We ran r²SCAN+rVV10 on the In(Mo) defect in 2H-molybdenum(IV) selenide (P6_3/mmc) and found that its shortest In–Se separation, defect charge +1 is 2.68 Å, its distance of the In atom from the lattice site, charge +1 is 0.12 Å, its shortest In–Se separation, defect charge -2 is 2.64 Å and its distance of the In atom from the lattice site, charge -2 is 0.08 Å.